At the r²SCAN level, Ce4CNH2 (P2/m, monoclinic) shows a plasma frequency ω_p of 1.07 eV, a √⟨v_F²⟩ of 0.88 ×10⁵ m/s, a resistivity–mean free path product (ρλ) of 43.8 ×10⁻¹⁶ Ω m², a ħω_p,min of 0.66 eV, a maximum Drude plasma frequency of 1.24 eV and a ρ × λ (best axis) of 34.7 ×10⁻¹⁶ Ω m².
At the r²SCAN level, Sc2Pt4GaSi (Amm2, orthorhombic) shows a plasma frequency ω_p of 3.61 eV, a √⟨v_F²⟩ of 5.39 ×10⁵ m/s, a resistivity–mean free path product (ρλ) of 21.7 ×10⁻¹⁶ Ω m², a ħω_p,min of 2.46 eV, a maximum Drude plasma frequency of 4.92 eV and a ρ × λ (best axis) of 12.4 ×10⁻¹⁶ Ω m².